Simulation summary

According to r²SCAN, Co migration by the interstitial mechanism in C (diamond-cubic, charge 0, unpaired electrons: 1) has an energy barrier for migration in three dimensions of 0.40 eV.

According to r²SCAN, the (01-12) surface of LiBiF6 in R-3 (ending in half a plane of F over 2 F and LiBi) has an energy of occupied surface states above the valence band maximum of 0.25 eV and a tensile surface stress τ averaged over in-plane directions of 0.2 N/m.

According to r²SCAN with HSE06 band edges, V_O in orthorhombic SrY₂O₄ in Pnma, No. 62 (site 4c at 0.49 0.25 0.28) (remark: further charges may be stable) has a double donor level (2+/+) above Ev of 3.01 eV, a double donor level (2+/+) below Ec of 2.29 eV, a donor level (+/0) above Ev of 4.29 eV and a donor level (+/0) below Ec of 1.02 eV.

According to r²SCAN, a (100)-oriented tetragonal La₅Ag₄Zn surface in P4/mmm, No. 123 (terminated by 5 La over Ag₄Zn) has an electron work function of 2.96 eV.

According to r²SCAN with HSE06 band edges, O_P in monoclinic RhSbP in P2₁/c, No. 14 (in the growth that favours it most) has a formation energy in the +1 charge state with the Fermi level at the valence band maximum of 2.25 eV, a formation energy in the 0 charge state with the Fermi level at the valence band maximum of 2.68 eV and a formation energy in the -1 charge state with the Fermi level at the valence band maximum of 3.12 eV.

At the r²SCAN level, a self-trapped hole in ZnInGaO4 in R3m shows a self-trapping energy of 0.25 eV, an Et − Ev of 0.98 eV and an energy cost of the lattice distortion of 0.73 eV.

According to r²SCAN, the (12-1) surface plane of euclase (BeAlSiO₄(OH)) (terminated by Be (out of BeO₃) over 2 O, BeH, 3 O (out of BeO₃) and O, from the bulk band edges) has a conduction band minimum below the vacuum level of 1.49 eV.

At the r²SCAN with HSE06 band edges level, Mg_Cu in monoclinic Cu₂CdGeSe₃S in Cm, No. 8 (in the growth that favours it most) shows a formation energy in the +1 charge state with the Fermi level at the valence band maximum of 0.06 eV and a formation energy in the 0 charge state with the Fermi level at the valence band maximum of 1.06 eV.

At the r²SCAN level, Pd as a dilute alloying solute in cubic Ti₇TaN₈ in Fm-3m, No. 225 (remark: it replaces Ta; with a chemical potential of -1.56 eV for the replaced atom) shows a ΔH_sol (elemental solute reference) of 2.81 eV.

At the r²SCAN with HSE06 band edges level, N on O's site in magnesite (MgCO3) in R-3c (in the growth that favours it most) (remark: further charges may be stable) shows a formation energy with the Fermi level at midgap of 2.88 eV.

According to r²SCAN, a (10-10)-oriented hexagonal Gd₂CBr surface in P6₃/mmc, No. 194 (terminated by Br (out of Gd₂Br) over 2 Gd (out of Gd₂Br) and 2 C) has a γ_surf of 1.02 J m-2.

According to r²SCAN+rVV10 with HSE06 band edges, Cu vacancy in Cu2SiTe3 in Cc (site 4a at 0.01 0.25 0.5, in the growth that favours it most) has a formation energy in the 0 charge state with the Fermi level at the valence band maximum of 0.25 eV and a formation energy in the -1 charge state with the Fermi level at the valence band maximum of 0.28 eV.

At the r²SCAN with HSE06 band edges level, Ge_Al in tetragonal CuAlGeS₄ in I-4, No. 82 (in the growth that favours it most) shows a formation energy in the +1 charge state with the Fermi level at the valence band maximum of -0.98 eV, a formation energy in the 0 charge state with the Fermi level at the valence band maximum of 1.01 eV and a formation energy in the -1 charge state with the Fermi level at the valence band maximum of 3.18 eV.

According to HSE06, Mo_Zr in tetragonal ZrO₂ has a free-to-bound emission linewidth at room temperature (electron capture in charge state +2) of 0.75 eV.

According to r²SCAN+rVV10, a (100)-oriented NaCl-type HoPo surface (terminated by HoPo over HoPo) has a tensile surface stress τ averaged over in-plane directions of 4.2 N/m.

At the r²SCAN with HSE06 band edges level, V_Se in monoclinic AgAlSeS in Cc, No. 9 shows a luminescence band width at room temperature for capture of a hole by the defect with charge -1 of 0.32 eV.